DFT results

| compound | symmetry | case | method | average electron effective mass [m_e] |
|---|---|---|---|---|
| Al2SeSCl2 | Pm | -1.2% uniaxial strain along [010] | r²SCAN+D4 | 0.47 |